First-principles data

hexagonal Ta2N (P-31m), uniaxially strained by -1.2% along [1-100] by HSE12 → near-Fermi-level density of states (DOS, window half-width ≈ 0.2 eV) 0.237 states/eV per atom, total energy per atom referenced to zero strain 2.436 meV atom⁻¹, uniaxial stress (tension positive) -5.003 GPa
Ca5Mg4Al (P4/mmm) by M06-SX → near-Fermi-level density of states (DOS, window half-width ≈ 0.2 eV) 0.491 states/eV per atom
MgCo2Zn3Si2 (P3m1), in the unit cell of MgRh2Zn3Si2 by r²SCAN → near-Fermi-level density of states (DOS, window half-width ≈ 0.2 eV) 0.347 states/eV per atom
K2TaAlO6 (Fm-3m), -4.5% uniaxial strain along [001], other dimensions held by HSE → near-Fermi-level density of states (DOS, window half-width ≈ 0.2 eV) 0.421 states/eV per atom, total energy per atom referenced to zero strain 26.47 meV atom⁻¹, uniaxial stress (tension positive) -17.46 GPa
CuSnSb2 (I-42d) by TASK → near-Fermi-level density of states (DOS, window half-width ≈ 0.2 eV) 0.489 states/eV per atom
FeMn2S4 (C2/m) by rev-vdW-DF2+SOC → near-Fermi-level density of states (DOS, window half-width ≈ 0.2 eV) 0.615 states/eV per atom, highest spin magnetic moment among all atomic sites 0.901 Bohr magnetons, largest absolute orbital contribution to an atom's magnetic moment 0.002 Bohr magnetons
LuIrFeB2 (I-4m2) by MVS → near-Fermi-level density of states (DOS, window half-width ≈ 0.2 eV) 0.429 states/eV per atom
LaPtIn4Ga2 (P4/mmm), (001)-plane biaxial strain: +3%, cell clamped out of plane by r²SCAN → near-Fermi-level density of states (DOS, window half-width ≈ 0.2 eV) 0.315 states/eV per atom, total energy per atom referenced to zero strain 20.45 meV atom⁻¹, direction-averaged in-plane stress σip (positive for tension) 4.454 GPa
V3W2 (R-3m) by DFT-LDA → near-Fermi-level density of states (DOS, window half-width ≈ 0.2 eV) 1.085 states/eV per atom
Hf6InGaN (P3m1) by vdW-DF-C09 → near-Fermi-level density of states (DOS, window half-width ≈ 0.2 eV) 0.957 states/eV per atom
Cu3O2 (R-3m) by GGA-PBEsol → near-Fermi-level density of states (DOS, window half-width ≈ 0.2 eV) 0.760 states/eV per atom, spin polarisation in the vicinity of the Fermi level -3.85 %, GH 10.60 GPa, Young's modulus (Voigt–Reuss–Hill average) 29.88 GPa, C11 75.18 GPa, C12 60.62 GPa
BaMg2LaCo (P4/mmm) by LDA (VWN) → near-Fermi-level density of states (DOS, window half-width ≈ 0.2 eV) 0.771 states/eV per atom
YPd5Al4 (P4/mmm) by SCAN+rVV10 (remark: doubtful) → near-Fermi-level density of states (DOS, window half-width ≈ 0.2 eV) 0.367 states/eV per atom
Ti (R-3m) by AM05 → near-Fermi-level density of states (DOS, window half-width ≈ 0.2 eV) 1.268 states/eV per atom, mean Fermi velocity ⟨vF⟩ 2.686 10⁵ m/s
KCu3S2 (R-3m) by GGA-PBEsol → near-Fermi-level density of states (DOS, window half-width ≈ 0.2 eV) 0.133 states/eV per atom
Mg4CuO5 (Immm) by r²SCAN (remark: doubtful: the average over energy may be far from the value at the Fermi level itself, and can even change the other way) → near-Fermi-level density of states (DOS, window half-width ≈ 0.2 eV) 0.261 states/eV per atom
VZnGa (P6_3/mmc), at 1.5 GPa by OFR2 → near-Fermi-level density of states (DOS, window half-width ≈ 0.2 eV) 0.616 states/eV per atom, spin polarisation in the vicinity of the Fermi level 33.53 %, highest spin magnetic moment among all atomic sites 1.137 Bohr magnetons
AgZn5 (P4/mmm) by GGA-PBEsol → near-Fermi-level density of states (DOS, window half-width ≈ 0.2 eV) 0.270 states/eV per atom, energy relative to the P-62m phase 50.41 meV atom⁻¹
NbV5 (Cmmm) by GGA-PBEsol → near-Fermi-level density of states (DOS, window half-width ≈ 0.2 eV) 1.656 states/eV per atom, GH 34.60 GPa, Young's modulus (Voigt–Reuss–Hill average) 97.86 GPa, Poisson's ratio (Voigt–Reuss–Hill average) 0.414, longitudinal sound speed in the polycrystalline material 5.813 km/s, shear sound speed (polycrystalline) 2.224 km/s
Ta4Pt3 (P6/mmm) by GGA-PBEsol → near-Fermi-level density of states (DOS, window half-width ≈ 0.2 eV) 0.583 states/eV per atom
Pt3Te2 (R32), +1.5% biaxial strain in the (11-20) plane by N12-SX → near-Fermi-level density of states (DOS, window half-width ≈ 0.2 eV) 0.253 states/eV per atom
Fe2CoNiB4 (Amm2), -0.5% equibiaxial strain in (010) by GGA-PBEsol → near-Fermi-level density of states (DOS, window half-width ≈ 0.2 eV) 0.372 states/eV per atom, spin polarisation in the vicinity of the Fermi level -12.32 %, highest spin magnetic moment among all atomic sites 0.734 Bohr magnetons, total energy per atom referenced to zero strain 0.575 meV atom⁻¹, direction-averaged in-plane stress σip (positive for tension) -2.486 GPa
HfWCSi (R3m), at 5 GPa by GGA-PBEsol (remark: doubtful: the average over energy may be far from the value at the Fermi level itself, and can even change the other way) → near-Fermi-level density of states (DOS, window half-width ≈ 0.2 eV) 0.419 states/eV per atom
Pd3In (Fm-3m), in the unit cell of Pd3Al by DFT-LDA → near-Fermi-level density of states (DOS, window half-width ≈ 0.2 eV) 0.347 states/eV per atom, mean Fermi velocity ⟨vF⟩ 7.528 10⁵ m/s